Computed values

3C-silicon carbide, diffusion of interstitial Zn, 2+ charge state
functional: DFT-r2SCAN
remark: this method missed its lab check
E<sub>mig</sub> for diffusion in three dimensions: 1.85 eV

CsCl-type cesium chloride, V<sub>Cs</sub> migration, 1- charge state
functional: RPA+ on HSE06's orbitals
remark: not checked against measurements
barrier height for a single migration step of 4.14 Å (shortest jump length): 0.39 eV

hexagonal lanthanum oxide (space group #164), diffusion of interstitial Mo, 2+ charge state
functional: DFT-HSE06
remark: The lowest form's or the saddle's largest moves, in the smaller cell and then in HSE06, add up to over 0.8 Å, so HSE06's value is less sure; If the spin changes on the way, to 2 unpaired electrons, the barrier in r2SCAN could be as low as 2.43 eV; If the spin changes on the way, to 2 unpaired electrons, the barrier in HSE06 could be as low as 2.43 eV
migration barrier within the (0 0 1) plane: 2.81 eV

Nb<sub>3</sub>Au<sub>2</sub> (space group #139), diffusion of interstitial Nb, path: the easiest
functional: r²SCAN on a learned potential's paths
migration barrier E<sub>m</sub>: 0.21 eV

SiO2, Zn migration by the interstitial mechanism, α-quartz, charge 0
functional: RPA+ on r²SCAN's orbitals
remark: this method missed its lab check
migration energy E<sub>m</sub> parallel to [0 0 1]: 0.07 eV

bixbyite indium oxide, diffusion of interstitial H, 1+ charge state
functional: DFT-HSE06
remark: this method missed its lab check
E<sub>mig</sub> for diffusion in three dimensions: 0.82 eV

Ga2O3, Ti migration by the interstitial mechanism, β-phase, charge +4
functional: DFT-r2SCAN
remark: this method missed its lab check
migration energy E<sub>m</sub> parallel to [0 0 1]: 0.81 eV

corundum alumina (space group #167), diffusion of interstitial Zr, 4+ charge state
functional: DFT-r2SCAN
remark: 2 of the search's elastic bands or relaxations gave no result, which could hide a lower path
barrier to long-range migration in three dimensions: 4.26 eV

indium phosphide, diffusion of interstitial Sb, 1+ charge state
functional: DFT-r2SCAN
E<sub>mig</sub> for diffusion in three dimensions: 1.04 eV

CdGaSbS (space group #160), V<sub>Cd</sub> migration, ion charge: 2, path: the easiest
functional: HSE06 on a learned potential's paths
migration barrier E<sub>m</sub>: 0.85 eV

SnGeTe<sub>2</sub> (space group #160), diffusion of interstitial Sn, ion charge: 2, path: the easiest
functional: r²SCAN+rVV10 on a learned potential's paths
migration barrier E<sub>m</sub>: 0.24 eV

magnesium oxide, diffusion of the F<sub>O</sub>-V<sub>O</sub> complex, 3+ charge state
functional: DFT-r2SCAN
remark: The guest and the vacancy have formal charges of one sign, so they may repel, and be kept together only by the definition; this method missed its lab check
E<sub>mig</sub> for diffusion in three dimensions: 1.60 eV

platinum, diffusion of the Ru<sub>Pt</sub>-V<sub>Pt</sub> complex
functional: DFT-r2SCAN
remark: The final single points moved r2SCAN's barrier by -0.27 eV, so it depends on the k-points, or on which electronic state a run finds
barrier to long-range migration in three dimensions: 1.92 eV
peak energy of the highest guest-atom jump: 1.92 eV
Q (diffusion): 2.42 eV
formation energy of a vacancy: 0.58 eV
solute-vacancy binding energy (positive when binding is favorable): 0.08 eV

rock-salt zirconium nitride (space group #225), diffusion of the As<sub>N</sub>-V<sub>N</sub> complex
functional: DFT-r2SCAN
barrier to long-range migration in three dimensions: 3.61 eV
peak energy of the highest guest-atom jump: 3.61 eV

SrTiO3 (space group I4/mcm), Mn migration by the interstitial mechanism, tetragonal, charge +2, unpaired electrons: 3
functional: DFT-HSE06
remark: If the spin changes on the way, to 5 unpaired electrons, the barrier in r2SCAN in the smaller cell could be as low as 1.53 eV
barrier to long-range migration in three dimensions: 2.09 eV

Cu2O, Na migration by the interstitial mechanism, cuprite, charge +1
functional: DFT-r2SCAN
remark: this method missed its lab check
E<sub>mig</sub> for diffusion in three dimensions: 0.13 eV